Formula, Symmetry, Method, Result
Rb2SnBr3Cl, Immm, r²SCAN+rVV10 shifted to the HSE06 gap, "index of refraction along a at a wavelength of 589 nm 2.19; refractive index along the b axis at 589 nm 2.24; n (E ∥ c, λ = 589 nm) 1.98"
MgInVS4, Imma, r²SCAN shifted to the HSE06 gap, "index of refraction along a at a wavelength of 589 nm 3.30; refractive index along the b axis at 589 nm 2.64; n (E ∥ c, λ = 589 nm) 2.65"
TlCrBr4, C2/c, r²SCAN+U+rVV10 shifted to the HSE06 gap, refractive index at 43° from [001] at a wavelength of 589 nm 2.29; refractive index along the b axis at 589 nm 2.31; principal refractive index at 589 nm (17° from a) 2.35
C16H24MgN2O8, P-1, r²SCAN+rVV10 shifted to the HSE06 gap, refractive index at 49° from [001] at a wavelength of 589 nm 1.49; index of refraction at 29° to the b-axis for a wavelength of 589 nm 1.77; principal refractive index at 589 nm (44° from a) 1.77
MgAl2TeO6, C2/c, r²SCAN shifted to the HSE06 gap, refractive index along the b axis at 589 nm 1.89; principal refractive index at 589 nm (3° from a) 1.96; refractive index at 589 nm approximately along c* 1.99
Cs3Hg2Br7, Cmmm, r²SCAN+rVV10 shifted to the HSE06 gap, "index of refraction along a at a wavelength of 589 nm 2.33; refractive index along the b axis at 589 nm 2.32; n (E ∥ c, λ = 589 nm) 2.46"
IrTa(PO4)3, P1, r²SCAN shifted to the HSE06 gap, refractive index at 34° from [001] at a wavelength of 589 nm 1.41; refractive index at 58° from [001] at a wavelength of 589 nm 1.49; principal refractive index at 589 nm (23° from a) 1.61
Rb3LiSi4, Pnma, r²SCAN shifted to the HSE06 gap, "index of refraction along a at a wavelength of 589 nm 3.33; refractive index along the b axis at 589 nm 3.53; n (E ∥ c, λ = 589 nm) 3.13"
C8H5NO4, Pna21, r²SCAN+rVV10 shifted to the HSE06 gap, "index of refraction along a at a wavelength of 589 nm 1.65; refractive index along the b axis at 589 nm 2.04; n (E ∥ c, λ = 589 nm) 1.94"
NaBa4P3O, I4/mcm, r²SCAN+rVV10 shifted to the HSE06 gap, "index of refraction at 589 nm for light polarized perpendicular to the c-axis 2.88; n (E ∥ c, λ = 589 nm) 3.04"
Rb4Dy3ScSe8, R-3m, r²SCAN+rVV10 shifted to the HSE06 gap, "index of refraction at 589 nm for light polarized perpendicular to the c-axis 2.52; n (E ∥ c, λ = 589 nm) 2.35"
NaLiSe, Pnma, r²SCAN shifted to the HSE06 gap, "index of refraction along a at a wavelength of 589 nm 2.17; refractive index along the b axis at 589 nm 2.15; n (E ∥ c, λ = 589 nm) 2.17"
C13H14BrNO3, C2, r²SCAN+rVV10 shifted to the HSE06 gap, refractive index at 47° from [001] at a wavelength of 589 nm 1.67; refractive index along the b axis at 589 nm 1.73; principal refractive index at 589 nm (21° from a) 1.76
Bi2MnBr8, C2/m, r²SCAN+U+rVV10 shifted to the HSE06 gap, refractive index at 15° from [001] at a wavelength of 589 nm 2.34; principal refractive index at 589 nm (13° from a) 2.42; refractive index along the b axis at 589 nm 2.56
Al2V4O9, C2/c, r²SCAN+U shifted to the HSE06 gap, principal refractive index at 589 nm (5° from a) 2.22; refractive index at 589 nm approximately along c* 2.37; refractive index along the b axis at 589 nm 2.57
La2SnCl2, P-3m1, r²SCAN+rVV10 shifted to the HSE06 gap, "index of refraction at 589 nm for light polarized perpendicular to the c-axis 2.18; n (E ∥ c, λ = 589 nm) 4.49"
KLiFe2Cl8, C2/m, r²SCAN+U+rVV10 shifted to the HSE06 gap, principal refractive index at 589 nm (13° from a) 1.80; refractive index along the b axis at 589 nm 1.81; refractive index at 20° from [001] at a wavelength of 589 nm 1.85
Cs3Cd(NO3)I4, Pnma, r²SCAN+rVV10 shifted to the HSE06 gap, "index of refraction along a at a wavelength of 589 nm 1.86; refractive index along the b axis at 589 nm 1.89; n (E ∥ c, λ = 589 nm) 1.83"
CaB3O3(OH)5·H2O, P-1, r²SCAN+rVV10 shifted to the HSE06 gap, refractive index at 41° from [001] at a wavelength of 589 nm 1.53; refractive index at 49° from [001] at a wavelength of 589 nm 1.55; index of refraction at 21° to the b-axis for a wavelength of 589 nm 1.58
RbLiSnSe2, C2/m, r²SCAN+rVV10 shifted to the HSE06 gap, "index of refraction along a at a wavelength of 589 nm 2.50; refractive index along the b axis at 589 nm 2.66; RI (λ = 589 nm, ⊥ ab plane) 3.20"
TlRhF5, C2/c, r²SCAN shifted to the HSE06 gap, refractive index along the b axis at 589 nm 2.03; principal refractive index at 589 nm (axis close to the bc-plane normal) 2.12; refractive index at 7° from [001] at a wavelength of 589 nm 2.13
C16H16ClN3O4, P-1, r²SCAN+rVV10 shifted to the HSE06 gap, principal refractive index at 589 nm (51° from a) 1.67; principal refractive index at 589 nm (50° from a) 1.72; index of refraction at 26° to the b-axis for a wavelength of 589 nm 1.84
Y4Mo4O11, Pbam, r²SCAN+U shifted to the HSE06 gap, "index of refraction along a at a wavelength of 589 nm 2.75; refractive index along the b axis at 589 nm 2.74; n (E ∥ c, λ = 589 nm) 2.99"
SrHgF5, C2/c, r²SCAN shifted to the HSE06 gap, "n (E ∥ c, λ = 589 nm) 0.76; refractive index at 589 nm normal to the bc plane 1.18; refractive index along the b axis at 589 nm 1.91"
KCuThSeS2, Cmcm, r²SCAN+rVV10 shifted to the HSE06 gap, "index of refraction along a at a wavelength of 589 nm 2.55; refractive index along the b axis at 589 nm 2.28; n (E ∥ c, λ = 589 nm) 2.60"
C13H15NO3, P-1, r²SCAN+rVV10 shifted to the HSE06 gap, principal refractive index at 589 nm (50° from a) 1.56; refractive index at 50° from [001] at a wavelength of 589 nm 1.80; principal refractive index at 589 nm (44° from a) 2.01
AgTa(PO4)2, C2/m, r²SCAN shifted to the HSE06 gap, refractive index along the b axis at 589 nm 1.74; refractive index at 39° from [001] at a wavelength of 589 nm 1.76; principal refractive index at 589 nm (30° from a) 1.77
Ba2CuMo2F14, C2/c, r²SCAN+U shifted to the HSE06 gap, refractive index at 27° from [001] at a wavelength of 589 nm 1.63; principal refractive index at 589 nm (23° from a) 1.65; refractive index along the b axis at 589 nm 1.65
Na3Ce2ScS6, C2/m, r²SCAN shifted to the HSE06 gap, "RI (λ = 589 nm, ⊥ ab plane) 2.07; refractive index along the b axis at 589 nm 2.21; index of refraction along a at a wavelength of 589 nm 2.21"
SmTaO4, P2/c, r²SCAN shifted to the HSE06 gap, refractive index at 15° from [001] at a wavelength of 589 nm 2.02; refractive index along the b axis at 589 nm 2.05; principal refractive index at 589 nm (22° from a) 2.15
stannite Cu2CdGeS4, -, r²SCAN shifted to the HSE06 gap, "index of refraction at 589 nm for light polarized perpendicular to the c-axis 2.89; n (E ∥ c, λ = 589 nm) 3.06"
NaCaBr3, R-3, r²SCAN+rVV10 shifted to the HSE06 gap, "index of refraction at 589 nm for light polarized perpendicular to the c-axis 1.76; n (E ∥ c, λ = 589 nm) 1.75"